Simulation summary

1. Cs2TcBr6 [Fm-3m], (110) surface, 11.1 Å film: r2SCAN meta-GGA average nearest-neighbor distance 2.781 Å, slab thickness between the outermost nuclei 11.04 Å, minimum nearest-neighbour distance 2.490 Å
2. Pd<sub>2</sub>Au [C2/c, No. 15], (001) surface plane, 9.2 Å film: r2SCAN meta-GGA average nearest-neighbor distance 2.780 Å, slab thickness between the outermost nuclei 7.101 Å, minimum nearest-neighbour distance 2.774 Å
3. NbNi3 [Pmmn], (001) surface, 9.0 Å film: r2SCAN meta-GGA average nearest-neighbor distance 2.461 Å, slab thickness between the outermost nuclei 7.300 Å, minimum nearest-neighbour distance 2.428 Å
4. tetragonal Sr<sub>2</sub>FeReO<sub>6</sub>, (100) surface plane, 5.5 Å film: r2SCAN meta-GGA average nearest-neighbor distance 1.930 Å, slab thickness between the outermost nuclei 5.443 Å, minimum nearest-neighbour distance 1.723 Å
5. RhPtGe2 [Pmn21], (010) surface, 16.6 Å film: r2SCAN meta-GGA average nearest-neighbor distance 2.457 Å, slab thickness between the outermost nuclei 15.69 Å, minimum nearest-neighbour distance 2.428 Å
6. Mg3Sc3CuGe2 [P-62m], (10-10) surface, 12.1 Å film: r2SCAN meta-GGA average nearest-neighbor distance 2.706 Å, slab thickness between the outermost nuclei 10.70 Å, minimum nearest-neighbour distance 2.626 Å
7. Tb<sub>2</sub>BiO<sub>2</sub> [I4/mmm, No. 139], (101) surface plane, 3.7 Å film: DFT (PBEsol) average nearest-neighbor distance 2.330 Å, slab thickness between the outermost nuclei 2.032 Å, minimum nearest-neighbour distance 2.123 Å
8. TiIrZn<sub>2</sub> [F-43m, No. 216], (110) surface plane, 10.8 Å film: r2SCAN meta-GGA average nearest-neighbor distance 2.583 Å, slab thickness between the outermost nuclei 8.764 Å, minimum nearest-neighbour distance 2.488 Å
9. Ta<sub>3</sub>Mo<sub>2</sub>Fe [P4/mmm, No. 123], (110) surface plane, 4.5 Å film: DFT (PBEsol) average nearest-neighbor distance 2.510 Å, slab thickness between the outermost nuclei 2.091 Å, minimum nearest-neighbour distance 2.397 Å
10. WIrCo<sub>2</sub> [Cmcm, No. 63], (010) surface plane, 8.9 Å film: r2SCAN meta-GGA average nearest-neighbor distance 2.495 Å, slab thickness between the outermost nuclei 7.343 Å, minimum nearest-neighbour distance 2.428 Å
11. MgSc2MnO6 [R-3], (11-20) surface, 7.9 Å film: HSE06 hybrid DFT average nearest-neighbor distance 1.921 Å, slab thickness between the outermost nuclei 6.898 Å, minimum nearest-neighbour distance 1.774 Å
12. LaPdIn<sub>2</sub>, (001) film, about 11 Å thick, with Zn for the outermost In: DFT (PBEsol) average nearest-neighbor distance 2.771 Å, out-of-plane distance between the outermost atoms 9.749 Å, nearest-neighbour distance from a substitution site to the rest of the slab 2.655 Å